Simulation summary

At the HSE06 (partly with r2SCAN force constants) + T-matrix and Boltzmann transport level, S on O's site in ZnInGaO4 (R3m) (ordered model, (1 Ga + 3 Zn)-coordinated O site, neutral, 1e20 defects/cm³, averaged over directions) (remark: the same calculation in r2SCAN missed its lab check; the real, disordered material conducts heat much less well) shows a lattice thermal conductivity at 300 K with defect scattering from the mass difference only of 25.3 W m-1 K-1 and a lattice thermal conductivity at 300 K with defect scattering from force-constant changes only of 22.5 W m-1 K-1.

According to HSE06-D3(BJ)//r2SCAN+rVV10, the reaction [C4H7O2]* + MoCl5 → Cl* + [C4H7O2]MoCl4 at a full inhibitor layer of butanoic acid (bound by nPrCOOH + OH* → C4H7O2* + H2O; 3.4 per nm²) on amorphous SiO₂ surface with an OH density of 4.1 nm⁻² (slab cell with a surface area of 1.45 nm²) (remark: not checked against measurements; one patch of a glass that a learned potential made; the slab has a lower form) has a reaction energy with the products still adsorbed, referenced to the separated reactants of -0.97 eV.

According to PBEsol on HSE06 geometries, the Ge–Cr complex (Ge_{Si}–Crᵢ) in diamond cubic Si (Fd-3m, no. 227) (charge +1, spin 5/2, about C2v symmetry, nucleus: Si with 4 Si at 2.33 to 2.35 Å, 4.8 Å from the atom with the most spin, mean of 2 alike) has a local spin population from Voronoi analysis of 0.022 electrons.

According to HSE06 (partly with r2SCAN force constants) + T-matrix and Boltzmann transport, an Y-for-Hf substitution (Y_{Hf}) in monoclinic HfO₂ (direction-averaged, q = -1, n_def = 1e20 cm⁻³, carrier-phonon scattering not included) (remark: the same calculation in r2SCAN missed its lab check on dopants that give free carriers; the defect's scattering is probably a little low; the host's anharmonic force constants fit less well than usual) has a relative decrease in lattice thermal conductivity κL at 300 K of 6.1 % and an extra thermal resistivity at T = 300 K of 5.0 m K/kW.